Ca3Au8Sn3 in P-1, neutral oxygen interstitial defect, 28 atoms/cell by PBEsol -> density of states within about 0.4 eV of the Fermi level 0.359 states/eV per atom